Calculated properties

According to HSE06 hybrid DFT, barium manganese fluoride (BaMnF₆) (#166) has a theoretical Eg of 5.5 eV.